DFT results

* Mo(CH2CHCH2)Cp(CO)2 adsorbed on Mo(321): detailed balance with unit sticking on RPBE//rev-vdW-DF2 (remark: the same calculation in rev-vdW-DF2 missed its lab check on binding energies; some starts fell apart, so it may be short-lived) common logarithm of the desorption rate coefficient k_des in s⁻¹ at 200 °C -6.6, common logarithm of the desorption rate coefficient k_des in s⁻¹ at 300 °C -1.8, common logarithm of the desorption rate coefficient k_des in s⁻¹ at 400 °C 1.5
* HI on the (0001) surface of ruthenium: detailed balance with unit sticking on rev-vdW-DF2 (remark: this method missed its lab check on binding energies; some starts fell apart, so it may be short-lived) common logarithm of the desorption rate coefficient k_des in s⁻¹ at 200 °C 6.7, common logarithm of the desorption rate coefficient k_des in s⁻¹ at 300 °C 8.0, common logarithm of the desorption rate coefficient k_des in s⁻¹ at 400 °C 8.9
* MoBr4 adsorbed on Si-terminated hexagonal MoSi2(10-11): detailed balance with unit sticking on r2SCAN+rVV10//rev-vdW-DF2 (remark: the same calculation in rev-vdW-DF2 missed its lab check on binding energies; the surface itself rearranges) common logarithm of the desorption rate coefficient k_des in s⁻¹ at 200 °C -15.5, common logarithm of the desorption rate coefficient k_des in s⁻¹ at 300 °C -9.6, common logarithm of the desorption rate coefficient k_des in s⁻¹ at 400 °C -5.4
* CH2CHCHCO adsorbed on Ir(211): detailed balance with unit sticking on RPBE//rev-vdW-DF2 (remark: the same calculation in rev-vdW-DF2 missed its lab check on binding energies) common logarithm of the desorption rate coefficient k_des in s⁻¹ at 200 °C -6.8, common logarithm of the desorption rate coefficient k_des in s⁻¹ at 300 °C -2.4, common logarithm of the desorption rate coefficient k_des in s⁻¹ at 400 °C 0.7
* AlCpCl2 adsorbed on Al/Ni-terminated NiAl(110): detailed balance with unit sticking on r2SCAN+rVV10//rev-vdW-DF2 (remark: the same calculation in rev-vdW-DF2 missed its lab check on binding energies) common logarithm of the desorption rate coefficient k_des in s⁻¹ at 200 °C -0.3, common logarithm of the desorption rate coefficient k_des in s⁻¹ at 300 °C 2.7, common logarithm of the desorption rate coefficient k_des in s⁻¹ at 400 °C 4.8
* CH3OH(ads) on RhAl(110) with Al/Rh termination: detailed balance with unit sticking on r2SCAN+rVV10//rev-vdW-DF2 (remark: the same calculation in rev-vdW-DF2 missed its lab check on binding energies) common logarithm of the desorption rate coefficient k_des in s⁻¹ at 200 °C 8.4, common logarithm of the desorption rate coefficient k_des in s⁻¹ at 300 °C 9.6, common logarithm of the desorption rate coefficient k_des in s⁻¹ at 400 °C 10.5
* SiH3Br adsorbed on C54-TiSi2(111) with Si termination: detailed balance with unit sticking on optB88-vdW//rev-vdW-DF2 (remark: the same calculation in rev-vdW-DF2 missed its lab check on binding energies; a pose with a barely broken bond is lower; some starts fell apart, so it may be short-lived) common logarithm of the desorption rate coefficient k_des in s⁻¹ at 200 °C 11.6, common logarithm of the desorption rate coefficient k_des in s⁻¹ at 300 °C 12.1, common logarithm of the desorption rate coefficient k_des in s⁻¹ at 400 °C 12.4
* PH3 on the (211) surface of rhodium: detailed balance with unit sticking on optB88-vdW//rev-vdW-DF2 (remark: the same calculation in rev-vdW-DF2 missed its lab check on binding energies) common logarithm of the desorption rate coefficient k_des in s⁻¹ at 200 °C -1.9, common logarithm of the desorption rate coefficient k_des in s⁻¹ at 300 °C 1.1, common logarithm of the desorption rate coefficient k_des in s⁻¹ at 400 °C 3.1